Calculated properties

| Compound | Space group | Case | Functional | Lowest q = 0 optical phonon frequency ν_opt (minus sign if imaginary) [cm-1] |
|---|---|---|---|---|
| BaCaS2 | R-3m, #166 | +1.6% biaxial strain in (0001), no Poisson relaxation | HSE | 99.75 |
| Y3AlO | Pm-3m, #221 | - | HISS | 158.5 |